- CsCl-type RuTi, neutral missing Ru atom (VRu), 32-atom simulation cell, Ru-rich chemical potentials: DFT-r2SCAN defect formation energy 2.99 eV
- NiCoSi<sub>4</sub> (space group Pmmn), neutral Co-on-Ni antisite defect (CoNi), 24-atom cell, μ<sub>i</sub> = μ<sub>i</sub>(pure element): DFT-PBEsol defect formation energy -0.31 eV
- BaB<sub>2</sub>S<sub>4</sub> (space group Cc), neutral B-on-S antisite defect (BS) (site 1 of 4), 28-atom cell, μ<sub>i</sub> = μ<sub>i</sub>(pure element): optB88-vdW (remark: doubtful: it includes the strain energy of another functional's geometry) defect formation energy 3.90 eV
- L12 Rh<sub>3</sub>Ti, neutral Rh-on-Ti antisite defect (RhTi), 32-atom simulation cell, Ti-rich chemical potentials: DFT-PBEsol defect formation energy 3.53 eV
- boron nitride (BN) (space group P-6m2), neutral missing B atom (VB) (site 1 of 2), 36-atom simulation cell, B-rich chemical potentials: rev-vdW-DF2 defect formation energy 9.97 eV
- Si<sub>4</sub>CGe<sub>3</sub> (space group R3m), neutral missing Si atom (VSi) (site 3 of 4), 32-atom cell, μ<sub>i</sub> = μ<sub>i</sub>(pure element): PET-OMat-S (machine-learned potential) defect formation energy 1.35 eV
- LiSbTe<sub>2</sub> (space group R-3m), neutral missing Li atom (VLi), -1% biaxial strain in the (0001) plane of the ordered structure, 28-atom supercell, referenced to the pure elements: revPBE+D3(BJ) (remark: doubtful: it includes the strain energy of another functional's geometry) defect formation energy 1.97 eV
- SiGe (space group P1), neutral Si vacancy (site 3 of 6), 24-atom cell, Si-rich: DFT (LDA) (remark: doubtful: it includes the strain energy of another functional's geometry) defect formation energy 2.86 eV
- ordered GaTe<sub>0.5</sub>Se<sub>0.5</sub> (space group P6<sub>3</sub>mc), neutral Cu at an interstitial site (Cu<sub>i</sub>), 72-atom cell, μ<sub>i</sub> = μ<sub>i</sub>(pure element): r²SCAN+D3(BJ) (remark: doubtful) defect formation energy 1.61 eV
- ordered Sn<sub>0.75</sub>Ge<sub>0.25</sub>O<sub>2</sub> (space group Cmmm), neutral missing O atom (VO) (site 1 of 3), 24-atom cell, μ<sub>i</sub> = μ<sub>i</sub>(pure element): MACE-MPA-0 (machine-learned potential) defect formation energy 4.13 eV
- AgSbBr<sub>4</sub> (space group P2/m), neutral missing Ag atom (VAg), 24-atom cell, μ<sub>i</sub> = μ<sub>i</sub>(pure element): DFT (LDA) (remark: doubtful: it includes the strain energy of another functional's geometry) defect formation energy 0.52 eV
- AlInScN<sub>3</sub> (space group P3m1), neutral missing Al atom (VAl), 24-atom cell, μ<sub>i</sub> = μ<sub>i</sub>(pure element): DFT-PBEsol defect formation energy 7.51 eV
- MnLu<sub>2</sub>S<sub>4</sub> (space group Fd-3m), neutral missing Lu atom (VLu), 28-atom cell, μ<sub>i</sub> = μ<sub>i</sub>(pure element): PET-OMat-S (machine-learned potential) defect formation energy 7.88 eV
- α-quartz silica (space group P3<sub>1</sub>21), neutral missing O atom (VO), 27-atom simulation cell, O-rich chemical potentials: MACE-MPA-0 (machine-learned potential) defect formation energy 6.00 eV
- L12-ordered Pd<sub>3</sub>Co, neutral Co-on-Pd antisite defect (CoPd), 32-atom simulation cell, Co-rich chemical potentials: DFT-PBE defect formation energy 0.13 eV
- zinc blende aluminum phosphide, neutral Li at an interstitial site (Li<sub>i</sub>), 32-atom simulation cell, P-rich chemical potentials: vdW-DF-cx (remark: doubtful: it includes the strain energy of another functional's geometry) defect formation energy 0.59 eV